[HSE06+D3] monoclinic Cs6GaSb3 (P21/m): E_f = -0.57 eV/atom
[DFT-r2SCAN] orthorhombic Y3Ta3OsIr4PtSb6(100) slab (Pmm2) (remark: may be polar): specific surface energy = 1.61 J m-2